Computed values

- Zr2SiGe3 (C2): PET-OMAD-S (machine-learned potential) E_form -0.64 eV per atom
- AlPd2Cu (P4/mmm): PET-MAD-S 1.6 (machine-learned potential) E_form -0.61 eV per atom
- Tl2MnFCl3 (Immm): vdW-DF2 (remark: not the ground state) E_form -1.85 eV per atom
- BaHSeI (P63mc): HSE06 E_form -1.38 eV per atom